elementary step Al(CH3)2Cl* + * → Al(CH3)2* + Cl* on Ni2Al3(10-11) with Al termination
functional: rev-vdW-DF2
remark: this method missed its lab check
intrinsic activation energy of the surface step, from the adsorbed reactant: 0.26 eV
Ea,app (from the gas-phase reactant): -1.45 eV

dissociation of adsorbed Nb(CH3)3Cl2 into adsorbed Nb(CH3)3Cl and Cl on the H-covered, Si-terminated NbSi2(10-12) surface (9.8 H nm⁻²), 1.53 nm² cell
functional: harmonic transition-state theory on r2SCAN+rVV10//rev-vdW-DF2
remark: the same calculation in rev-vdW-DF2 missed its lab check on clean surfaces' barriers; the saddle has no imaginary mode on a rigid slab; the surface itself rearranges; the layer rearranges into a higher form than its reference, and a lower one may exist; may be too fast, as any rise to the separated fragments isn't counted
base-10 logarithm of the reaction probability per incident gas molecule at 300 °C, if not blocked by the layer: -6.2

the reaction Co(CH2CHCH2)(CO)3* → Co(CH2CHCH2)(CO)2* + CO* on Si-terminated CoSi2(111) precovered with 6.1 Co per nm², 1.49 nm² cell
functional: RPBE//rev-vdW-DF2
remark: the barrier may be far too high, as the path may not begin at the reactant's lowest pose; it binds differently on the clean surface
change in transition-state energy from the clean surface, with both energies relative to the gas: -1.56 eV

HfO2 in Pca21, interstitial Co, in the growth that favours it most, with chemical potentials relative to the elements of 0 eV for Co
functional: r2SCAN with HSE06 band edges
remark: a lower state may be missing; not checked against measurements
ΔEf(q = -3) with the Fermi energy at the VBM: 19.49 eV

diffusion of the pair of substitutional Co and a vacancy on Si sites in bulk C11b WSi2
functional: RPBE
remark: not checked against measurements
migration energy: 0.38 eV

gaseous As(OH)(OiPr)2⁻, doublet, in loosely held pieces, anion of: hydroxydiisopropoxyarsine
functional: ωB97X-D3(BJ)
closest As-O distance: 1.682 angstrom

the gas-phase oxidative addition Ru(cymene) + HF → RuH(cymene)F, cymene: p-cymene
functional: PBE0-D3(BJ)//ωB97X-D3(BJ) (ωB97X-V for some structures)
remark: the same calculation in ωB97M-V missed its lab check on activation energies
Δ‡H at 298 K (triplet PES, referenced to separated reactants): 20.8 kJ/mol

MoF5 adsorbed on Si-terminated tetragonal MoSi2(112) precovered with 6.5 Cl per nm², 1.24 nm² cell
functional: optB88-vdW//rev-vdW-DF2
remark: the same calculation in rev-vdW-DF2 missed its lab check on clean surfaces; the surface itself rearranges; the layer rearranges into a higher form than its reference, and a lower one may exist; may include a further rebuilding of the surface
chemisorption or physisorption energy (negative if bound): -1.36 eV

clean NiSi(010) surface (indexed in Pnma with b as the shortest axis), surface Ni atom (bonded to 4 Si, and to I and Hf of the adsorbate; 0.2 Å above the adsorbate-free surface's top heavy atom) beside reacted HfI4 (split into HfI2 (on Ni and Si), I (on Ni) and I (on Si)), coverage 0.89 per nm²
functional: RPBE ΔSCF on r2SCAN+rVV10 geometries
remark: its lab check passed, but had no case like this; the thin slab distorts; the surface is metastable, as it has a lower form; other products may be lower
Ni 2p3/2 CLS relative to the substrate component: -0.69 eV

non-crystalline In–Ga–Zn oxide with [In]:[Ga]:[Zn] = 1:2:1, O atom (bonded to 2 In and 2 Ga; 3.45 Å from the defect) at an O vacancy with one H 3.9 Å away (charge -1; as H on metal; the missing O was bonded to 1 In, 2 Ga and 1 Zn; the metals nearest to the vacant site are Ga at 1.8 Å, In at 2.0 Å, In at 2.2 Å, Zn at 2.5 Å and In at 3.2 Å)
functional: LAK on r2SCAN geometries
remark: such values missed their lab check; a learned potential made the glass; the structure isn't a minimum in HSE06; metals trap two of the electrons, and in HSE06 such forms are almost never as stable as charge +1
oxygen-17 quadrupolar coupling C_Q: 3.37 MHz

a shorted capacitor of polar (Pca21) Hf0.5Zr0.5O2 (111) between Ir(111) electrodes, 6 cation planes thick, ordered alloy, fcc Ir strained to fit the film, abrupt single-domain model, polarization counted from cubic fluorite, with 1/2 F added for each outermost cation at its top interface, polarized toward the top interface
functional: LDA on r2SCAN+rVV10 geometries
remark: the same calculation in HSE06 missed its lab check
n-type Schottky barrier with polarisation pointing away from the interface: 1.84 eV
EC − EF at the interface that the polarisation points towards: 2.08 eV
hole barrier height for polarization directed away from the interface: 2.18 eV
Φp (P pointing toward the interface): 1.95 eV

NV in P-6m2, Ge hopping between interstitial positions
functional: r2SCAN
remark: not checked against measurements
barrier to long-range 3D migration: 1.37 eV
transition-state solution energy of Ge, highest saddle, vs. elemental bulk Ge: 13.47 eV
true interstitial energy above the ground-state configuration on a host lattice site: 0.06 eV
diffusion barrier between interstitial sites, excluding paths that rest on a host atom's site: 1.31 eV

OH-terminated α-cristobalite SiO2(101) with 4.9 OH nm⁻² as single silanols, reaction La-O-H* + ZnEt2 → La-O-ZnEt* + C2H6 (next cycle's ligand exchange; following O-H* + LaCp3 → O-La(C5H5)2* + CpH and then O-La(C5H5)2* + H2O → O-La(C5H5)(OH)* + CpH and then O-La(C5H5)(OH)* + H2O → O-La(OH)2* + CpH; the grafted La is bonded to two O and two OH of the surface), 1.63 nm² cell
functional: RPBE//r2SCAN+rVV10
remark: r2SCAN+rVV10 missed its lab check on barriers; a higher saddle may lie on the way; the starting surface has a lower form
ETS relative to the separated reactants: 0.04 eV
reverse barrier height measured from the adsorbed product state: 1.53 eV

gaseous InCl2(NC4H8), name: dichloro(pyrrolidino)indium
functional: binary-encounter-Bethe (BEB) theory on Hartree-Fock orbitals with an ωB97M-V threshold
remark: this method missed its lab check
maximum total electron-impact ionization cross section: 21.2 Å²

interstitial Ta impurity in hydrogenated silicon nitride dielectric (amorphous SiN:H, [H] = 20 at.%), charge +4, Fermi level at mid-gap, mean over cells' lowest sites
functional: r2SCAN
remark: not checked against measurements; the glass is a bond-switching model; the guest binds to a flaw of the glass in some cells
heat of solution relative to bulk Ta: 6.55 eV
solution energy relative to an isolated Ta atom: -1.37 eV

I loss from adsorbed AlI3 to give AlI2* and I* on the Al/Rh termination of RhAl(110) in the presence of preadsorbed Rh (15.8 atoms nm⁻²), 1.01 nm² cell
functional: harmonic transition-state theory on r2SCAN+rVV10//rev-vdW-DF2
remark: the same calculation in rev-vdW-DF2 missed its lab check on clean surfaces' barriers; the surface itself rearranges; a bond is so stretched that an adsorbate may be little more than its pieces; an adsorbed state may be short-lived; it may split as it lands; a ligand has nearly left the adsorbed molecule; may be too fast, as any rise to the separated fragments isn't counted
decadic logarithm of the forward rate coefficient in s⁻¹ at 200 °C: 8.7
decadic logarithm of the forward rate coefficient in s⁻¹ at 300 °C: 9.3
decadic logarithm of the forward rate coefficient in s⁻¹ at 400 °C: 9.8

the reaction SiH2I2* → SiHI2* + H* on Ru/Si-terminated CsCl-type RuSi(110) precovered with 3.1 PF3 per nm², 0.97 nm² cell
functional: r2SCAN+rVV10//rev-vdW-DF2
remark: not checked against measurements; it may split as it lands
reaction energy with each species adsorbed separately: -0.95 eV

reaction Ir(EtCp)(chd)* → Ir(cyclo[C(CHCH3)CHCHCHCH])(chd)* + H* on Ir(211) precovered with 5.5 H per nm², 1.82 nm² cell, chd: 1,3-cyclohexadiene
functional: harmonic transition-state theory on r2SCAN+rVV10//rev-vdW-DF2
remark: the same calculation in rev-vdW-DF2 missed its lab check on clean surfaces' barriers; may be too fast, as any rise to the separated fragments isn't counted
base-10 logarithm of the reaction probability per incident gas molecule at 300 °C, if not blocked by the layer: 0.0

wurtzite AlN, Y incorporated on the Al sublattice complexed with Ge incorporated on the Al sublattice, charge 0, spin 1/2, about C1 symmetry, nucleus: Y with 5 N at 2.16 to 2.93 Å, part of the defect, 2.92 Å from the atom with the most spin
functional: HSE06
remark: this charge is never the stable one
Voronoi atomic spin population ρ: 0.119 electrons
s-orbital spin population in the atom's PAW sphere: 0.004 electrons
p contribution to the site's PAW-sphere spin magnetisation: 0.042 electrons
atomic d spin population ρd (PAW sphere): 0.065 electrons
Nf↑ − Nf↓ in the atom's PAW sphere: 0.012 electrons

Pd in Fm-3m, bound vacancy–bromine pair, vacancies in equilibrium, under 1 bar each of HBr and H2, if no compound forms
functional: r2SCAN+rVV10 on rescaled r2SCAN geometries
remark: not checked against measurements; run without spin, though r2SCAN would give the crystal moments
log₁₀ ceq (dissolved Br atoms per host atom, T = 100 °C): -24.8
log₁₀ ceq (dissolved Br atoms per host atom, T = 400 °C): -15.4
log₁₀ ceq (dissolved Br atoms per host atom, T = 800 °C): -10.9

gas-phase reaction ReMe(CO)5 → Re(CO)5 + Me
functional: a collision-limit estimate on CCSD(T)//PBE0-D3(BJ)
remark: not checked against measurements
log10 of the upper-bound first-order rate constant (s⁻¹) in the high-pressure limit at 200 °C: -8.8
log10 of the upper-bound first-order rate constant (s⁻¹) in the high-pressure limit at 300 °C: -4.1
log10 of the upper-bound first-order rate constant (s⁻¹) in the high-pressure limit at 400 °C: -0.8

gaseous IrH3, name: iridium trihydride
functional: binary-encounter-Bethe (BEB) theory on G0W0 levels//ωB97X-D3(BJ)
remark: not checked against measurements
total cross section for ionization by electron impact at 10 eV: 0.335 Å²
total cross section for ionization by electron impact at 12 eV: 1.06 Å²
total cross section for ionization by electron impact at 15 eV: 2.61 Å²
total cross section for ionization by electron impact at 20 eV: 4.86 Å²
total cross section for ionization by electron impact at 30 eV: 7.42 Å²
total cross section for ionization by electron impact at 50 eV: 9.04 Å²

an In dangling bond (backed by two As and one O) near the interface of Al2O3 on In-terminated InAs(001), 0.5 Å into the InAs from interface 2, the lower cation-terminated (001) face of InAs against Al2O3
functional: HSE06
remark: one site in one model; one charge is only metastable; a nearby site is lower; a lower state of another sort isn't counted; this method failed its lab check on Si and SiC
+1/0 CTL relative to the InAs VBM: 1.07 eV

metathesis reaction NbI5 + SiH(CH3)3 → NbHI4 + SiI(CH3)3 in the gas phase
functional: transition-state theory with Eckart tunneling on ωB97M-V//ωB97X-D3(BJ)
remark: not checked against measurements
log10 of the per-collision reaction probability at 100 °C in the high-pressure limit: -10.4
log10 of the per-collision reaction probability at 200 °C in the high-pressure limit: -9.5
log10 of the per-collision reaction probability at 300 °C in the high-pressure limit: -9.0
log10 of the per-collision reaction probability at 400 °C in the high-pressure limit: -8.6

4H-SiC in P63mc, C on Si's site next to a vacancy of Si, on the hexagonal site of Si and the quasi-cubic site of Si, net spin 0 μB at charge 0 and 1 μB at charge -1, in a metastable form at charge -1
functional: DD-r2SCAN
remark: the spin is unsure; may be a broken-symmetry spin state
ΔQ (0/-1): 0.87 amu^½ Å
ΔR_max between charge states 0 and -1: 0.13 angstrom

antipolar orthorhombic (Pbca) Hf0.5Zr0.5O2 with La on 12.5% of the cation sites and compensating vacancies on 3.12% of the O sites, clamped to the polar phase's (111) plane at +2% biaxial strain, in its own lowest orientation, one quasi-random Hf14Zr14La4O62 cell
functional: LDA
remark: not checked against measurements
pseudocubic short-axis length: 5.090 angstrom
intermediate pseudo-cubic cell parameter: 5.140 angstrom
maximum pseudocubic lattice parameter: 5.245 angstrom

transfer of one hydrogen atom from CH3OH* to the surface, leaving CH3O*, on Rh(211) initially covered with 1.7 Cp rings/nm², 1.78 nm² cell
functional: harmonic transition-state theory on r2SCAN+rVV10//rev-vdW-DF2
remark: the same calculation in rev-vdW-DF2 missed its lab check on clean surfaces' barriers; the search may have missed a lower arrangement of the layer; any barrier to entering the layer is left out; the slab's lower magnetic state isn't used
base-10 logarithm of the reaction probability per incident gas molecule at 300 °C, if not blocked by the layer: -0.1

amorphous In-Ga oxide (In:Ga = 1:5), Ga atom (with a share of the trapped electrons; neighbours O at 1.88, 1.92 and 1.97 Å; nearest metal In at 2.64 Å; 1.49 Å from the defect) at an O vacancy (charge 0; the missing O was bonded to 1 In and 2 Ga; nearest metals In at 1.4 Å, Ga at 1.5 Å, Ga at 2.5 Å, In at 3.4 Å and Ga at 3.6 Å)
functional: r2SCAN
remark: such values missed their lab check; a learned potential made the glass
⁷¹Ga quadrupole coupling constant (C_Q): -13.1 MHz
η (EFG): 0.43

diamond (C), Sn on a lattice site complexed with Mg on a lattice site, charge 0
functional: r2SCAN
remark: such values missed their lab check; one k-point can split like atoms by about 0.3 eV
C 1s ΔBE (initial state, defective minus perfect crystal, 3-atom average at 1.8 Å from the defect center): -1.54 eV
initial-state C 1s core-level binding energy shift relative to the pristine crystal, averaged over 2 atoms at 2.6 Å from the defect center (lower value of 2 inequivalent site types at that distance): -0.11 eV
mean C 1s BE shift vs. defect-free bulk in the initial-state approximation (3 atoms 2.6 Å from the defect centre, higher-valued of 2 groups at this distance): 0.98 eV
C 1s ΔBE (initial state, defective minus perfect crystal, 3-atom average at 2.7 Å from the defect center): -1.74 eV
C 1s ΔBE (initial state, defective minus perfect crystal, 3-atom average at 3.0 Å from the defect center): 0.91 eV

Ru interstitial in a-TiSi2O6, Fermi level at mid-gap
functional: PBEsol on r2SCAN geometries
remark: not checked against measurements; a learned potential made the glass; a higher charge may be more stable
minimum-energy charge state q: 2 e

wurtzite GaN in P63mc, F on N's site next to Li on Ga's site, charge +1, spin 1/2, about Cs symmetry, nucleus: Ga with 4 N at 1.94 to 1.95 Å, 4.39 Å from the atom with the most spin, mean of 2 alike
functional: DD-PBE0 on HSE06 geometries
CQ(⁶⁹Ga): 2.82 MHz
Voronoi atomic spin population ρ: 0.001 electrons

V_O near the Al2SiO5/GaN(0001) interface, 2.5 Å into the amorphous Al2SiO5 from interface 2, the N face, (000-1), of GaN against Al2SiO5, at a site bonded to 1 Al + 1 Si
functional: TASK
remark: one site in one model; a nearby site is lower; a lower state of another sort isn't counted; not converged with the cell's size; a lower structure may be missing; the same calculation in HSE06 missed its lab check
+2/0 CTL relative to the GaN VBM: 1.92 eV